Computed values

formula	space group	case	method	remark	result
MnPdGe	P-62m	(0001) surface, ending in Pd3Ge2 over Mn3Ge	r2SCAN	-	vacuum work function 4.84 eV
rutile SnO2	P4_2/mnm, #136	substitutional N on the O site	HSE06	further charges may be stable	(0/-) CTL above the VBM 2.50 eV; (0/-) CTL below the CBM 0.34 eV
beta-Ga2O3	C2/m, #12	S–O defect pair (S_O–O_i)	HSE06	-	metastable (+/0) CTL above the VBM 1.94 eV; metastable (+/0) CTL below the CBM 2.24 eV; metastable (-/2-) CTL above the VBM 3.10 eV; metastable (-/2-) CTL below the CBM 1.08 eV
bromellite (BeO)	-	F–Li defect pair (F_O–Li_Be)	HSE06	shallow levels aren't counted	maximum stable defect charge q 1 e; q_min (most negative stable charge) -2 e
zinc-blende GaP	-	migration of the Ge_Ga–V_Ga pair, charge state -2	r2SCAN	-	energy barrier for three-dimensional migration 2.31 eV; highest transition-state energy among solute hops 2.31 eV
bixbyite In2O3	Ia-3, #206	Ti–vacancy defect pair (Ti_In–V_In)	HSE06	shallow levels aren't counted	q_min (most negative stable charge) -2 e
(10-10)-oriented ErPdSn surface	P-62m, #189	terminated by Sn over Pd and, on the other side, terminated by ErPdSn over Sn	r2SCAN	-	average surface energy 1.28 J m-2; isotropic part of the mean tensile surface stress 1.4 N/m
YAgTe2	P-42_1m, #113	substitutional Sb on the Te site, optimal growth conditions for forming the defect	r²SCAN+rVV10 with HSE06 band edges	-	ΔEf(q = 0) with the Fermi energy at the VBM 1.79 eV; ΔEf(q = -1) with the Fermi energy at the VBM 1.81 eV
(10-2)-oriented Bi3AsS6 surface	P2_1/m, #11	terminated by S over S and BiAsS2	r²SCAN+rVV10	-	occupied surface-state energy referenced to the valence band top 0.32 eV; unoccupied surface-state position below the conduction band edge 0.10 eV; direction-averaged surface stress (tensile positive) -0.2 N/m
(010)-oriented Ca2Pd2Ge surface	Fdd2, #43	terminated by Ge over Ca and, on the other side, terminated by Ca over 2 Pd	r2SCAN	-	average surface energy 1.11 J m-2; isotropic part of the mean tensile surface stress 1.1 N/m
bixbyite Y2O3	-	C at an interstitial site	r²SCAN with HSE06 band edges	-	(-/2-) CTL above the VBM 4.57 eV; (-/2-) CTL below the CBM 1.08 eV
(001)-oriented Ca3Zn2Sn4 surface	C2/m, #12	terminated by ZnSn over Ca	r2SCAN	-	vacuum work function 4.35 eV